{"compound": "SnGeO3", "space_group": "R-3", "method": "vdW-DF-cx", "density [g/cm³]": 5.38, "energy above competing phases [meV/atom]": -11}
{"compound": "Rh₂Cu", "space_group": "Pmmn, no. 59", "method": "DFT (PBEsol)", "density [g/cm³]": 11.54, "states at Fermi level [per eV per atom]": 1.12}
{"compound": "PbO₂", "space_group": "Pnma, no. 62", "method": "r2SCAN meta-GGA", "density [g/cm³]": 8.99, "cohesive energy [eV/atom]": 3.73, "lab value": "PbO2 (P42/mnm): cohesive energy = 970.7 kJ/mol (298 K); PbO2 (phase not stated): density = 9375 kg/m³ (tetragonal)"}
{"compound": "Sc₂Mo₃Ge₄", "space_group": "Pnma, no. 62", "method": "r2SCAN meta-GGA", "density [g/cm³]": 7.49, "energy above competing phases [meV/atom]": -90, "cohesive energy [eV/atom]": 5.07, "states at Fermi level [per eV per atom]": 0.34}
{"compound": "RbPd5", "space_group": "P6/mmm", "method": "DFT (PBE)", "density [g/cm³]": 8.65, "energy above competing phases [meV/atom]": 113, "cohesive energy [eV/atom]": 3.11, "states at Fermi level [per eV per atom]": 1.02}
{"compound": "Ba₂CaCrO₆", "space_group": "Fm-3m, no. 225", "method": "r2SCAN meta-GGA", "density [g/cm³]": 5.56, "energy above competing phases [meV/atom]": 98, "cohesive energy [eV/atom]": 5.32}
{"compound": "CsAgCu2S2", "space_group": "C2/m", "method": "r2SCAN meta-GGA", "density [g/cm³]": 4.17, "energy above competing phases [meV/atom]": -3, "cohesive energy [eV/atom]": 3.47}
{"compound": "Y₃InN", "space_group": "Pm-3m, no. 221", "method": "DFT (PBE)", "density [g/cm³]": 5.86, "energy above competing phases [meV/atom]": -109, "cohesive energy [eV/atom]": 5.06, "states at Fermi level [per eV per atom]": 0.41}
{"compound": "Li₈HgCd₃Cl₁₆", "space_group": "Pm, no. 6", "method": "r2SCAN meta-GGA", "density [g/cm³]": 3.24, "energy above competing phases [meV/atom]": 34, "cohesive energy [eV/atom]": 3.00}
{"compound": "Ac₂RuSiAs", "space_group": "P4/nmm, no. 129", "method": "r2SCAN meta-GGA", "density [g/cm³]": 7.85, "energy above competing phases [meV/atom]": 46, "cohesive energy [eV/atom]": 5.31, "states at Fermi level [per eV per atom]": 0.69}
{"compound": "Heusler Ni2MnGe", "space_group": "Fm-3m", "method": "r2SCAN meta-GGA", "density [g/cm³]": 8.48, "energy above competing phases [meV/atom]": 18, "cohesive energy [eV/atom]": 4.39, "states at Fermi level [per eV per atom]": 0.52}
{"compound": "CaMgBe4As4", "space_group": "P-3m1", "method": "r2SCAN+rVV10", "density [g/cm³]": 4.00, "energy above competing phases [meV/atom]": 2, "cohesive energy [eV/atom]": 3.79}